crystal & symmetry & functional & bulk modulus [GPa] \\
\hline
Ta$_{3}$B & #63 & r²SCAN & 236 \\
Co$_{2}$EuSi$_{2}$ & #139 & r²SCAN & 113 \\